First-principles data

crystal, theory, remark, relative stability of substitutional Ti (energy above the lowest-energy Ti state there) [eV], energy of the Ti–vacancy complex on Ru sites above the most stable Ti configuration there [eV]
Ti grain-boundary diffusion in the (20-21)[1-210] symmetric tilt GB of HCP Ru, GGA-PBEsol, the same calculation in r2SCAN missed its lab check, 0.00, 1.41